DFT results

compound & space group & functional & compression modulus [GPa] & observed \\
\hline
YFeSi$_3$ & I4mm & r2SCAN & 128 & - \\
ordered Mg$_7$Ga$_{0.5}$Al$_{0.5}$ & P-6m2 & r2SCAN & 43 & - \\
SrV$_4$O$_{10}$ & P-1 & r2SCAN+U & 100 & - \\
Fe3Co2 & R-3m & r2SCAN & 194 & - \\
Tm$_2$Ni$_2$Cd$_3$ & Cmmm & r2SCAN & 74 & - \\
AgCd$_2$AlTe$_4$ & I-42m & r2SCAN & 43 & - \\
corundum (Al$_2$O$_3$) & - & r2SCAN+rVV10 & 259 & bulk modulus 251 GPa (trigonal, polycrystal, 293 K) \\
LiBH3 & P21/c & r2SCAN+rVV10 & 30 & - \\